According to PBEsol on r2SCAN+rVV10 geometries, perovskite CaTiO3 with 2 Nb substituting for Ti and 1 Ca vacancy per 8 formula units (most favorable arrangement found, cell and ions relaxed, space group P1, referred to pseudo-cubic axes a ≤ b ≤ c) (remark: this method missed its lab check) has an a-axis high-frequency permittivity ε_∞ of 6.07, a bb component of the electronic dielectric tensor of 5.93 and an electronic (ion-clamped) permittivity along c of 5.98.
According to DFT (PBEsol), perovskite (SrTiO3)_8 containing 4 Sr-site Y and 4 Ti-site Al (one SQS supercell relaxed to zero stress, P1 symmetry, pseudocubic a ≤ b ≤ c) (remark: the same calculation in PBEsol on the r2SCAN+rVV10 structure missed its lab check) has an a-axis high-frequency permittivity ε_∞ of 5.14, a bb component of the electronic dielectric tensor of 5.15 and an electronic (ion-clamped) permittivity along c of 5.07.
According to DFT (PBEsol), rutile-structured TiO2 ((001) film strained 25% of the way to the lattice of MoO2, space group I212121, the ideal rutile cell's axes a ≤ b) (remark: the same calculation in PBEsol on the r2SCAN+rVV10 structure missed its lab check; its symmetry isn't settled) has an a-axis high-frequency permittivity ε_∞ of 6.91, a bb component of the electronic dielectric tensor of 6.91 and an electronic (ion-clamped) permittivity along c of 8.65.
At the DFT-LDA level, a Ruddlesden-Popper Sr3Ti2O7 supercell (2 f.u.) containing 2 K on the Sr sublattice and 2 Ta on the Ti sublattice (lowest arrangement found, stress-free, space group C2, the ideal Ruddlesden-Popper cell's axes a ≤ b) (remark: the same calculation in PBEsol on the r2SCAN+rVV10 structure missed its lab check) shows an a-axis high-frequency permittivity ε_∞ of 4.94, a bb component of the electronic dielectric tensor of 4.94 and an electronic (ion-clamped) permittivity along c of 4.53.
According to PBEsol on r2SCAN+rVV10 geometries, rutile-structured TiO2 with Mg-for-Ti and F-for-O substitutions (1 and 2, respectively, per 8-f.u. supercell) (most favorable arrangement found, cell and ions relaxed, space group C2/m, axes referred to ideal rutile, a ≤ b) (remark: this method missed its lab check) has an a-axis high-frequency permittivity ε_∞ of 5.92, a bb component of the electronic dielectric tensor of 5.92 and an electronic (ion-clamped) permittivity along c of 7.12.
At the PBEsol on r2SCAN+rVV10 geometries level, In/Sb co-substituted rutile TiO2 (2 In and 2 Sb per 8 f.u., each replacing one Ti) (most favorable arrangement found, cell and ions relaxed, space group C2/m, axes referred to ideal rutile, a ≤ b) (remark: this method missed its lab check) shows an a-axis high-frequency permittivity ε_∞ of 5.44, a bb component of the electronic dielectric tensor of 5.44 and an electronic (ion-clamped) permittivity along c of 6.46.
According to DFT (PBEsol), a periodic stack of TiO2 and SiO2 (100) layers sharing one rutile lattice (layer thicknesses of 5 and 1 cation planes, stress-free P2/m structure, axes labeled as in ideal rutile) (remark: the same calculation in PBEsol on the r2SCAN+rVV10 structure missed its lab check) has an a-axis high-frequency permittivity ε_∞ of 6.46, a bb component of the electronic dielectric tensor of 6.48 and an electronic (ion-clamped) permittivity along c of 8.13.
At the DFT (PBEsol) level, perovskite (SrTiO3)_8 containing 1 Ti-site Y and 1 O-site F (most favorable arrangement found, cell and ions relaxed, space group P1, referred to pseudo-cubic axes a ≤ b ≤ c) (remark: the same calculation in PBEsol on the r2SCAN+rVV10 structure missed its lab check) shows an a-axis high-frequency permittivity ε_∞ of 5.46, a bb component of the electronic dielectric tensor of 5.41 and an electronic (ion-clamped) permittivity along c of 5.16.
According to PBEsol on r2SCAN+rVV10 geometries, anatase TiO2 co-doped with 1 In on Ti and 1 Cl on O sites per 8 formula units (lowest-energy configuration found, zero stress, space group P1, axes of the ideal anatase cell with a ≤ b) (remark: this method missed its lab check; functionals give different forms of the anatase cell) has an a-axis high-frequency permittivity ε_∞ of 5.97, a bb component of the electronic dielectric tensor of 5.21 and an electronic (ion-clamped) permittivity along c of 5.49.
At the DFT-LDA level, rutile-type TiO2 with 2 substitutional Sc on the Ti sublattice and 1 vacancy on the O sublattice per 8-formula-unit cell (-2% biaxially strained (001) film, most stable arrangement identified, orthorhombic Imm2, axes as in ideal rutile, taking a ≤ b) (remark: the same calculation in PBEsol on the r2SCAN+rVV10 structure missed its lab check) shows an a-axis high-frequency permittivity ε_∞ of 5.95, a bb component of the electronic dielectric tensor of 5.95 and an electronic (ion-clamped) permittivity along c of 6.54.
According to DFT-LDA, perovskite SrTiO3 with 2 Al substituting for Ti and 1 O vacancy per 4 formula units (stress-free P4/mmm structure, most stable ordering found, pseudocubic frame with a ≤ b ≤ c) (remark: the same calculation in PBEsol on the r2SCAN+rVV10 structure missed its lab check) has an a-axis high-frequency permittivity ε_∞ of 4.74, a bb component of the electronic dielectric tensor of 4.74 and an electronic (ion-clamped) permittivity along c of 5.02.
According to PBEsol on r2SCAN+rVV10 geometries, an anatase TiO2 supercell of 8 formula units with 1 N and 1 F substituting for O (lowest arrangement found, stress-free, space group Cmm2, the ideal anatase cell's axes a ≤ b) (remark: this method missed its lab check) has an a-axis high-frequency permittivity ε_∞ of 6.78, a bb component of the electronic dielectric tensor of 6.86 and an electronic (ion-clamped) permittivity along c of 6.31.
According to PBEsol on r2SCAN+rVV10 geometries, rutile-type TiO2 with 1 substitutional Sc on the Ti sublattice and 1 interstitial H per 16-formula-unit cell (most stable of the configurations tested, unstressed P1 structure, axes as in ideal rutile with a ≤ b) (remark: this method missed its lab check; the rutile cell can't hold a distortion that may lower it) has an a-axis high-frequency permittivity ε_∞ of 6.91, a bb component of the electronic dielectric tensor of 6.96 and an electronic (ion-clamped) permittivity along c of 8.21.
At the DFT-LDA level, rutile-structured TiO2 ((110) thin film at an equibiaxial strain of -3%, C2/m phase, axes of the rutile prototype with a ≤ b) (remark: the same calculation in PBEsol on the r2SCAN+rVV10 structure missed its lab check; functionals give different space groups) shows an a-axis high-frequency permittivity ε_∞ of 6.95, a bb component of the electronic dielectric tensor of 7.06 and an electronic (ion-clamped) permittivity along c of 8.37.
At the PBEsol on r2SCAN+rVV10 geometries level, tantalum-doped, titanium-deficient rutile TiO2 (4 Ta_Ti and 1 Ti vacancy per 12-formula-unit supercell) (lowest-energy config. found, stress = 0, SG Pm, ideal rutile axes a ≤ b) (remark: this method missed its lab check; the rutile cell can't hold a distortion that may lower it) shows an a-axis high-frequency permittivity ε_∞ of 6.49, a bb component of the electronic dielectric tensor of 6.51 and an electronic (ion-clamped) permittivity along c of 6.92.
At the DFT (PBEsol) level, a periodic (001) heterostructure of alternating SrTiO3 and LaAlO3 perovskite layers (period of 2 + 2 cation planes, relaxed to zero stress, P4bm symmetry, axes a_pc ≤ b_pc) (remark: the same calculation in PBEsol on the r2SCAN+rVV10 structure missed its lab check; its symmetry isn't settled) shows an a-axis high-frequency permittivity ε_∞ of 5.43, a bb component of the electronic dielectric tensor of 5.43 and an electronic (ion-clamped) permittivity along c of 5.21.
According to DFT (PBEsol), a periodic stack of TiO2 and HfO2 (100) layers sharing one rutile lattice (alternating 2 and 2 cation planes, zero stress, space group Pc, ideal rutile axes) (remark: the same calculation in PBEsol on the r2SCAN+rVV10 structure missed its lab check) has an a-axis high-frequency permittivity ε_∞ of 5.57, a bb component of the electronic dielectric tensor of 5.69 and an electronic (ion-clamped) permittivity along c of 5.98.
According to PBEsol on r2SCAN+rVV10 geometries, Ba2ZrO4 in the Ruddlesden-Popper structure (film orientation: (001), biaxial strain: 0%, space group: I4/mmm, axes: ideal Ruddlesden-Popper cell with a ≤ b) (remark: this method missed its lab check; functionals give different space groups) has an a-axis high-frequency permittivity ε_∞ of 4.51, a bb component of the electronic dielectric tensor of 4.51 and an electronic (ion-clamped) permittivity along c of 4.64.
According to DFT (PBEsol), rutile-structured TiO2 ((100) film clamped to the lattice of IrO2, space group Pnn2, the ideal rutile cell's axes) (remark: the same calculation in PBEsol on the r2SCAN+rVV10 structure missed its lab check) has an a-axis high-frequency permittivity ε_∞ of 7.28, a bb component of the electronic dielectric tensor of 7.13 and an electronic (ion-clamped) permittivity along c of 7.15.
According to DFT-LDA, Ca-substituted rocksalt MgO (8 Ca_Mg per 16-f.u. cell) (one SQS supercell relaxed to zero stress, P1 symmetry, pseudocubic a ≤ b ≤ c) (remark: the same calculation in PBEsol on the r2SCAN+rVV10 structure missed its lab check) has an a-axis high-frequency permittivity ε_∞ of 3.62, a bb component of the electronic dielectric tensor of 3.63 and an electronic (ion-clamped) permittivity along c of 3.63.
At the PBEsol on r2SCAN+rVV10 geometries level, rutile-type TiO2 with 2 substitutional Al on the Ti sublattice and 1 vacancy on the O sublattice per 8-formula-unit cell (lowest-energy configuration found, (101) film strained 50% of the way to the IrO2 lattice, space group P1, ideal rutile axes) (remark: this method missed its lab check) shows an a-axis high-frequency permittivity ε_∞ of 5.61, a bb component of the electronic dielectric tensor of 5.55 and an electronic (ion-clamped) permittivity along c of 6.52.
According to DFT-LDA, the perovskite compound BaSnO3 (I4/mcm phase, (001) film, biaxial strain of -2%, a ≤ b in pseudocubic notation) (remark: the same calculation in PBEsol on the r2SCAN+rVV10 structure missed its lab check) has an a-axis high-frequency permittivity ε_∞ of 4.68, a bb component of the electronic dielectric tensor of 4.68 and an electronic (ion-clamped) permittivity along c of 4.76.
According to DFT (PBEsol), rutile-type TiO2 with 1 Te substituted for Ti per 8 formula units (stress-free, space group Cm, the ideal rutile cell's axes a ≤ b) (remark: the same calculation in PBEsol on the r2SCAN+rVV10 structure missed its lab check; the gap is narrow, which makes responses unsure) has an a-axis high-frequency permittivity ε_∞ of 7.83, a bb component of the electronic dielectric tensor of 7.83 and an electronic (ion-clamped) permittivity along c of 10.06.
At the PBEsol on r2SCAN+rVV10 geometries level, perovskite SrTiO3:Ba (3 Ba_Sr per 4 f.u.) (lowest arrangement found, (111) film at +2% biaxial strain, space group Pm, pseudocubic axes a ≤ b ≤ c) (remark: this method missed its lab check; for one orientation of the dopants) shows an a-axis high-frequency permittivity ε_∞ of 5.70, a bb component of the electronic dielectric tensor of 5.67 and an electronic (ion-clamped) permittivity along c of 5.67.
According to DFT-LDA, perovskite (SrTiO3)_4 containing 1 Sr-site La and 1 Ti-site Al (lowest arrangement found, (110) film at -2% biaxial strain, space group Pm, pseudocubic axes a ≤ b) (remark: the same calculation in PBEsol on the r2SCAN+rVV10 structure missed its lab check; for one orientation of the dopants) has an a-axis high-frequency permittivity ε_∞ of 5.73, a bb component of the electronic dielectric tensor of 5.73 and an electronic (ion-clamped) permittivity along c of 5.67.
At the DFT (PBEsol) level, a periodic stack of TiO2 and GeO2 (101) layers sharing one rutile lattice (layer thicknesses of 1 and 1 cation planes, stress-free P21/c structure, axes labeled as in ideal rutile) (remark: the same calculation in PBEsol on the r2SCAN+rVV10 structure missed its lab check) shows an a-axis high-frequency permittivity ε_∞ of 5.91, a bb component of the electronic dielectric tensor of 5.92 and an electronic (ion-clamped) permittivity along c of 6.75.
According to DFT (PBEsol), Sr2TiO4 in the Ruddlesden-Popper structure ((001) film at +2% biaxial strain, space group Fmm2, the ideal Ruddlesden-Popper cell's axes a ≤ b) (remark: the same calculation in PBEsol on the r2SCAN+rVV10 structure missed its lab check) has an a-axis high-frequency permittivity ε_∞ of 5.02, a bb component of the electronic dielectric tensor of 5.02 and an electronic (ion-clamped) permittivity along c of 4.84.
According to DFT-LDA, Sr2HfO4 in the Ruddlesden-Popper structure (film orientation: (001), biaxial strain: 0%, space group: P42/ncm, axes: ideal Ruddlesden-Popper cell with a ≤ b) (remark: the same calculation in PBEsol on the r2SCAN+rVV10 structure missed its lab check) has an a-axis high-frequency permittivity ε_∞ of 4.12, a bb component of the electronic dielectric tensor of 4.12 and an electronic (ion-clamped) permittivity along c of 4.09.
According to DFT-LDA, anatase TiO2 with 1 Al for Ti and 1 Sb for Ti in 16 formula units (lowest arrangement found, stress-free, space group Pmm2, the ideal anatase cell's axes a ≤ b) (remark: the same calculation in PBEsol on the r2SCAN+rVV10 structure missed its lab check) has an a-axis high-frequency permittivity ε_∞ of 6.39, a bb component of the electronic dielectric tensor of 6.35 and an electronic (ion-clamped) permittivity along c of 5.89.
At the DFT (PBEsol) level, perovskite SrTiO3 with 1 Hf for Ti in 4 formula units ((001) film clamped to the lattice of SrRuO3, space group P1, pseudocubic axes a ≤ b) (remark: the same calculation in PBEsol on the r2SCAN+rVV10 structure missed its lab check; functionals give different space groups; for one orientation of the dopants) shows an a-axis high-frequency permittivity ε_∞ of 5.67, a bb component of the electronic dielectric tensor of 5.67 and an electronic (ion-clamped) permittivity along c of 5.46.
According to DFT-LDA, an anatase TiO2 supercell of 8 formula units with 1 Al and 1 P substituting for Ti (lowest-energy configuration found, zero stress, space group P1, axes of the ideal anatase cell with a ≤ b) (remark: the same calculation in PBEsol on the r2SCAN+rVV10 structure missed its lab check) has an a-axis high-frequency permittivity ε_∞ of 5.77, a bb component of the electronic dielectric tensor of 5.37 and an electronic (ion-clamped) permittivity along c of 5.19.
According to DFT-LDA, perovskite SrTiO3 with 1 Ba for Sr in 4 formula units ((001) film clamped to the lattice of SrMoO3, space group Pm, pseudocubic axes a ≤ b) (remark: the same calculation in PBEsol on the r2SCAN+rVV10 structure missed its lab check; for one orientation of the dopants) has an a-axis high-frequency permittivity ε_∞ of 6.06, a bb component of the electronic dielectric tensor of 6.06 and an electronic (ion-clamped) permittivity along c of 6.35.